a-InGaZnO (In:Ga:Zn = 3:1:2), In atom (bonded to 6 O; 3.93 Å from the defect) (the higher in shift of 2 such) at an O vacancy with one H 2.8 Å away (charge -1; as H on metal; the missing O was bonded to 2 In, 1 Ga and 1 Zn; the metals nearest to the vacant site are In at 1.5 Å, In at 2.1 Å, Zn at 2.2 Å, Ga at 2.2 Å and Ga at 3.4 Å) / r2SCAN (remark: not checked against measurements; a learned potential made the glass; metals trap two of the electrons, and in HSE06 such forms are almost never as stable as charge +1; without the cell's charged background, about 0.2 eV higher per unit of positive charge; with the core hole its sign may differ) / In 1s XPS binding energy shift (initial-state approximation) referenced to the mean of all In sites in the defect-free film: 0.15 eV / defect-induced initial-state shift in the In 1s binding energy of the same atom: 0.08 eV
rutile TiO2 with 1 Zn for Ti and 2 F for O in 16 formula units, lowest arrangement found, stress-free, space group C2/m, the ideal rutile cell's axes a ≤ b, single domain at 0 K and fixed strain / LDA (remark: the same calculation in r2SCAN+rVV10 missed its lab check; functionals disagree on whether it's polar; undoped rutile TiO2 comes out much too soft) / c-axis relative permittivity between −1 and +1 MV/cm: 205 / field-induced polarization at 1 MV/cm along the c axis: 18.10 μC/cm² / energy storage density at 1 MV/cm along c: 7.68 J/cm³
β-Si3N4(0001) functionalized with NH2 at 6.0/nm² and NH at 6.0/nm², band of the umbrella of CH3 bonded to N (4 modes per cell) at the reacting site before the step N-Hf(NH2)(NMe2)2* + NH3 → N-Hf(NH2)2(NMe2)* + HNMe2 (earlier: Hf(NMe2)4 binds at N-H and loses NMe2 as HNMe2, then NH3 replaces the grafted group's NMe2 with NH2, releasing HNMe2), slab model with a cell area of 1.5 nm² / PBEsol (remark: such values missed their lab check in r2SCAN+rVV10) / ω_harm (intensity-weighted mean): 1372 cm-1
ZnO in P63mc, hexagonal, Cd_Zn at the perfect basal screw dislocation, Burgers vector 1/3⟨11-20⟩, line along ⟨11-20⟩, core structure: shuffle set, in the middle of a six-membered ring, one defect per 12.9 Å of line / HSE06 on r²SCAN geometries (remark: the same calculation in r2SCAN missed its lab check in Si) / defect–dislocation interaction energy at defect charge q = 0, with attraction counted as positive: 0.53 eV
one H2O molecule on free-standing graphene with a 16-atom hole (four rings, fused as in pyrene) whose 10 rim atoms each carry one F, in its physisorption well / r²SCAN+rVV10 / largest sheet-atom displacement: 0.04 Å
solid Zr(C7H7)(C5H4Me) (C7H7 has SMILES C1=CC=C[CH-]C=C1), molecular crystal, space group P21/c, 4 formula units per primitive cell / r²SCAN-D4//rev-vdW-DF2 (remark: the same calculation in rev-vdW-DF2 missed its lab check on differences between like compounds; melting and decomposition are ignored; this method overstates metal-organics' vapor pressures, on average over tenfold; a very soft mode may overstate the entropy and pressure) / base-10 logarithm of the vapor pressure in Pa at 25 °C: 0.4 / base-10 logarithm of the vapor pressure in Pa at 50 °C: 1.5 / base-10 logarithm of the vapor pressure in Pa at 100 °C: 3.4 / base-10 logarithm of the vapor pressure in Pa at 150 °C: 4.9
interstitial H in a non-crystalline In-Hf-Zn mixed oxide (In:Hf:Zn = 3:1:2 by moles of metal) / HSE06 (relaxed in HSE06) (remark: a learned potential made the glass; not checked against measurements; leaves out levels buried in the valence band; some of its traps are shallow in r2SCAN, and may ionise in a larger cell) / spread (standard deviation) across sites of the occupied Kohn–Sham defect state for a hydroxyl next to two trapped electrons, charge state -1: 0.33 eV
a-InGaZnO (In:Ga:Zn = 3:2:1), O atom (bonded to 2 In and 1 Ga; 2.88 Å from the defect) at an O vacancy holding one H (charge +1; as H on metal; the missing O was bonded to 1 In, 1 Ga and 2 Zn; nearest metals Ga at 1.9 Å, Zn at 2.3 Å, In at 2.5 Å, Zn at 2.6 Å and Ga at 3.2 Å) / HSE06 on r²SCAN geometries (remark: such values missed their lab check; a learned potential made the glass; includes a lasting rearrangement of the glass) / ¹⁷O quadrupolar coupling constant C_Q: 3.64 MHz
reactant complex for gas-phase oxidative addition of SiHCl3 to RhCl(CO)2 to give RhH(SiCl3)Cl(CO)2, total electron spin 0 / ωB97X-D3(BJ) / scissile Si–H bond distance: 1.46 Å / Mayer bond order of the Si–H bond broken in the reaction: 0.95 / Rh-Si bond distance (bond that forms during the reaction): 3.53 Å / MBO of the Rh–Si bond that forms in the reaction: 0.00 / Rh-H bond distance (bond that forms during the reaction): 4.06 Å / MBO of the Rh–H bond that forms in the reaction: 0.00
gas-phase ion-pair formation e⁻ + Ta(vinyl)F4 → Ta(vinyl)F3⁺ + F⁻ + e⁻ / CCSD(T)//ωB97X-D3(BJ) (remark: not checked against measurements) / 0 K thermochemical threshold energy: 9.70 eV
amorphous In-Ga-Zn oxide (In:Ga:Zn = 2:1:2), In atom (bonded to 6 O at 2.10 to 2.33 Å), defect-free, quenched sample 7 / r²SCAN with semicore states (remark: such values missed their lab check, which had only other elements; a learned potential made the glass) / ¹¹⁵In NQCC (C_Q): -225 MHz
indium gallium oxide (amorphous, 3 In per 1 Ga), O atom (bonded to 3 In and 1 Ga; 3.99 Å from the defect) at interstitial H (charge +1; as a hydroxyl; nearest metals Ga at 2.4 Å, In at 2.6 Å, In at 2.7 Å, In at 3.4 Å and In at 3.6 Å) / r2SCAN (remark: such values missed their lab check; a learned potential made the glass) / ¹⁷O quadrupolar coupling constant C_Q: 2.23 MHz / EFG tensor asymmetry: 0.83
BH3 adsorbed on the Mo(321) surface with 1.8 preadsorbed acetylacetonate ligands per nm², 1.67 nm² cell, acac: acetylacetonate / optB88-vdW//rev-vdW-DF2 (remark: the same calculation in rev-vdW-DF2 missed its lab check on clean surfaces; the layer has a lower arrangement that the search missed) / energy of adsorption (negative = exothermic): -2.78 eV
amorphous Ga-Zn oxide (Ga:Zn = 1:2), O atom (neighbours Ga at 1.86 Å (which has 4 O), Ga at 1.89 Å (3 O), Zn at 1.91 Å (3 O); 2.85 Å from the defect) at an O vacancy with one H 3.8 Å away (charge -1; as H on metal; the missing O was bonded to 2 Ga and 1 Zn; the metals nearest to the vacant site are Zn at 1.7 Å, Ga at 1.8 Å, Zn at 2.1 Å, Zn at 2.4 Å and Zn at 2.8 Å) / r2SCAN (remark: such values missed their lab check; a learned potential made the glass; metals trap two of the electrons, and in HSE06 such forms are almost never as stable as charge +1) / ¹⁷O quadrupolar coupling constant C_Q: 4.05 MHz / EFG tensor asymmetry: 0.72
gaseous MoCl3(OEt), name: trichloro(ethoxo)molybdenum / G0W0@ωB97X-D3(BJ)//ωB97X-D3(BJ) (remark: not checked against measurements) / binding energy of occupied level 13 counted down from the HOMO, degenerate levels counted once: 13.4 eV / binding energy of occupied level 14 counted down from the HOMO, degenerate levels counted once: 13.5 eV / binding energy of occupied level 15 counted down from the HOMO, degenerate levels counted once: 14.5 eV / binding energy of occupied level 16 counted down from the HOMO, degenerate levels counted once: 15.8 eV / binding energy of occupied level 17 counted down from the HOMO, degenerate levels counted once: 16.8 eV / binding energy of occupied level 18 counted down from the HOMO, degenerate levels counted once: 17.2 eV
the reaction Ru(CH2CHCHCH2)(CO)3* → Ru(CH2CHCHCH2)(CO)2* + CO* on Ru(0001) precovered with 7.5 NH per nm², 1.59 nm² cell / optB88-vdW//rev-vdW-DF2 (remark: the same calculation in rev-vdW-DF2 missed its lab check on clean surfaces' barriers; the layer has a lower arrangement that the search missed; it binds differently on the clean surface) / ΔETS relative to the clean surface (gas-phase reference for both): 0.74 eV
a free-standing (001) film of 6 cation layers cut from monoclinic (P21/c) Hf0.5Zr0.5O2, Hf and Zr in alternate planes, 2×1 cell, bare, doped with 1 Ba for Hf and 1 O vacancy per 53 Å² cell, dopants in the middle layers / LDA on r²SCAN+rVV10 geometries (remark: not checked against measurements; its sign can depend on which middle layer the dopants took) / Δ(ΔE_vac) on doping (higher minus lower vacuum-level face of the undoped film): -0.56 eV
BN in P63mc, hexagonal, B4 structure, tensile axis ∥ [2-1-10], uniaxial stress state / r2SCAN / elastic modulus E in the small-strain limit: 953 GPa
bixbyite Y2O3, Si_{Y}-Zr_{Y} pair, charge +1, spin 1/2, on the Y site with 6 O at a mean 2.28 Å and the Y site with 6 O at a mean 2.28 Å, about C1 symmetry, nucleus: O with 1 Si at 1.66 Å, 2 Y at 2.49 to 2.66 Å and 1 Zr at 2.76 Å, 2.76 Å from the atom with the most spin / r²SCAN on HSE06 geometries (remark: this charge is never the stable one; in a test radical the isotropic part was over 25% off the all-electron value) / Fermi contact hyperfine coupling a_iso of ¹⁷O: -41.9 MHz / A_dip(¹⁷O) (A∥ = A_iso + 2A_dip): -2.50 MHz
MoSi2 in I4/mmm, free-standing 2.94 nm thick (110) film, 13 atomic layers, with 5.6 N atoms/nm² adsorbed in an ordered layer on the top face, 300 K, current along [1-1-1], by projection on atomic spheres / r2SCAN / ballistic conductance projected onto layer 12 from the top (Mo + Si), normalized to the total: 6.2 % / ballistic conductance projected onto layer 13 from the top (Mo + Si), normalized to the total: 31.3 %
argutite (GeO2), Zn_{Ge} defect, total magnetic moment 3 μB for q = +1 and 2 μB for q = 0 / HSE06 (remark: such values missed their lab check) / effective vibrational energy ħΩ of the charge +1 state along the +1/0 configuration coordinate: 49 meV / relaxation energy in charge state 0, from the equilibrium geometry of charge state +1: 0.71 eV / Huang-Rhys parameter for charge state 0, from the relaxed geometry of charge state +1: 11 / effective vibrational energy ħΩ of the charge 0 state along the +1/0 configuration coordinate: 54 meV / PL band width W(0 K) for electron capture by the +1 state: 0.53 eV
clean W(110) single-crystal surface, ordered monolayer of the phosphonic acid C18H39O3P (R-PO(OH)2 → RPO3H* + ½ H2, R = octadecyl), 2-molecule cell, 4.04 molecules/nm² / BEEF-vdW on rev-vdW-DF2 geometries (remark: this kind of calculation missed its lab check; such changes were mostly too negative) / work function shift ΔΦ on coating: -2.56 eV
wurtzite AlN in P63mc, Li on Al's site next to a vacancy of N, charge 0, spin 1/2, about Cs symmetry, nucleus: N with 4 Al at 1.85 to 1.91 Å, 1.85 Å from the atom with the most spin, mean of 2 alike, the lower in isotropic coupling's size of 2 such / HSE06 / smallest-magnitude principal value of the ¹⁴N hyperfine tensor: 4.02 MHz / ¹⁴N principal hyperfine coupling constant (middle by magnitude): 4.09 MHz / largest-magnitude principal value of the ¹⁴N hyperfine tensor: 8.51 MHz / core polarisation term of the ¹⁴N isotropic HFCC: -1.28 MHz
amorphous SiO2 with 4.1 OH/nm², band of the bend of OH bonded to Si (mixed with the antisymmetric Si-O stretch of OH bonded to Si; the 3rd highest in wavenumber of 3 such; one mode per cell) at the reacting site before the step O-H* + (O)2Hf(NEtMe)2* → (O)3Hf(NEtMe)* + HNEtMe (earlier: Hf(NEtMe)4 binds at O-H and loses NEtMe as HNEtMe, then the grafted group loses NEtMe as HNEtMe to another O-H), slab model with a cell area of 1.5 nm² / r²SCAN+rVV10 (remark: one small patch, and a learned potential made the glass) / fraction of the band's vibrational character from the assigned motion: 53 %
HfZrO4 in Pc, W on Hf's site, polar orthorhombic phase, Hf and Zr in alternate (001) planes, charge -2, spin 1, about C1 symmetry, nucleus: W with 6 O at 2.07 to 2.28 Å and 1 Zr at 2.87 Å, part of the defect and with the most spin / HSE06 (remark: transition-metal guests' couplings missed their lab check; this charge is never the stable one; the orbital term is left out, and may be large; the isotropic part lacks core polarization; in a test radical the isotropic part was over 25% off the all-electron value) / dipolar hyperfine constant T(¹⁸³W) (A∥ = A_iso + 2T): 6.56 MHz
Si4O5N2 on Si(001), N atom (bonded to 3 Si at 1.75 to 1.88 Å; 2.9 Å from the defect's centre; 2.0 Å into the amorphous Si4O5N2 from the interface) at an N vacancy (charge 0; spin moment 1 μB; 1.6 Å into the amorphous Si4O5N2 from the interface) in a stack / HSE06 (remark: one small model of the interface; the carrier is trapped on other atoms nearby) / IAO partial charge on N in the ground state: -1.08 e
interstitial Ga near the a-Al2O3/a-InGaZn4O7 interface, 0.2 Å past interface 1 into the amorphous Al2O3, for q = +3 bound to 4 O, for q = +1 bound to 3 O + 2 Zn / HSE06 (remark: one site in one model; one charge is only metastable; includes a wider rearrangement of the stack; the defect moves or rebonds away from this site; not converged with the cell's size; its depth differs with its charge; this method missed its lab check; includes rebonding) / mass-weighted distortion ΔQ (+3/+1): 27.5 amu^½ Å
AlP in F-43m, cubic, fully relaxed (111)[11-2] shear deformation / r2SCAN / strain energy at 21% shear strain: 94.0 meV per atom / strain energy at 24.5% shear strain: 122.9 meV per atom / strain energy at 28% shear strain: 154.2 meV per atom / strain energy at 31.5% shear strain: 187.8 meV per atom / strain energy at 35% shear strain: 222.9 meV per atom / strain energy at 38.5% shear strain: 259.2 meV per atom
gaseous SiMe(NH2)2, name: diamido(methyl)silicon / binary-encounter-Bethe (BEB) theory on G0W0 levels//ωB97X-D3(BJ) (remark: not checked against measurements) / total cross section for ionization by electron impact at 8 eV: 0.161 Å² / total cross section for ionization by electron impact at 10 eV: 0.521 Å² / total cross section for ionization by electron impact at 12 eV: 1.20 Å² / total cross section for ionization by electron impact at 15 eV: 2.59 Å² / total cross section for ionization by electron impact at 20 eV: 5.34 Å² / total cross section for ionization by electron impact at 30 eV: 9.19 Å²
WGe2N4 homobilayer, layers parallel, sliding from AbBcBbA BcCaCcB into AbBcBbA CaAbAaC stacking, stacking sequence read from the bottom up, capital letters denote anions / rev-vdW-DF2 (remark: not checked against measurements) / lattice parameter fixed to that of the isolated monolayer: 3.012 Å / change in the electrostatic potential rise from the vacuum below to the vacuum above: -218.3 mV / switchable 2D polarisation (half the magnitude of the change in vertical dipole per unit area): 0.966 pC/m / peak interlayer shear stress τ_max: 523 MPa / monolayer 2D elastic constant C11: 461.5 N/m / monolayer 2D elastic constant C12: 140.7 N/m
a free-standing (-111) film of 6 cation layers cut from monoclinic (P21/c) HfO2, with 2 H2O taken up on each face, doped with 2 La for Hf and 1 O vacancy per 44 Å² cell, dopants in the middle layers / one-shot HSE06 on r²SCAN+rVV10 orbitals and geometries (remark: not checked against measurements) / solution energy (hexagonal La2O3 consumed, monoclinic HfO2 formed): 1.061 eV per La
single magnesium adatom supported on monolayer SnS2 in the 1T phase / transition-state theory on rev-vdW-DF2 with r²SCAN+rVV10's prefactor (remark: the same calculation in r2SCAN+rVV10 missed its lab check on barriers) / per-path rate constant for hopping in the lowest-barrier direction at 25 °C: 5.3 s⁻¹ / per-path rate constant for hopping in the lowest-barrier direction at 100 °C: 1500 s⁻¹ / per-path rate constant for hopping in the lowest-barrier direction at 250 °C: 900000 s⁻¹ / per-path rate constant for hopping in the lowest-barrier direction at 400 °C: 3.1e+07 s⁻¹